Calculated properties

C₃H₁₀CdNO₇P (space group Cc)
functional: r2SCAN+rVV10
nearest-neighbour bond length d(H–O): 0.97 Å
nearest-neighbour bond length d(N–H): 1.04 Å
nearest-neighbour bond length d(H–C): 1.09 Å
nearest-neighbour bond length d(C–O): 1.25 Å
nearest-neighbour bond length d(P–O): 1.52 Å
nearest-neighbour bond length d(Cd–O): 2.22 Å

RuMnLi₂O₆ (space group C2)
functional: r2SCAN+U
nearest-neighbour bond length d(Mn–O): 1.87 Å
nearest-neighbour bond length d(Ru–O): 1.88 Å
nearest-neighbour bond length d(Li–O): 2.02 Å

C₆H₄Br₂O (space group P2₁/c)
functional: r2SCAN+rVV10
nearest-neighbour bond length d(H–O): 0.99 Å
nearest-neighbour bond length d(C–H): 1.08 Å
nearest-neighbour bond length d(C–O): 1.37 Å
shortest C–C distance: 1.39 Å
nearest-neighbour bond length d(C–Br): 1.89 Å

MgCa₁₁Sb₉ (space group Iba2)
functional: r2SCAN+rVV10
nearest-neighbour bond length d(Mg–Sb): 2.84 Å
shortest Sb–Sb distance: 2.89 Å
nearest-neighbour bond length d(Ca–Sb): 3.00 Å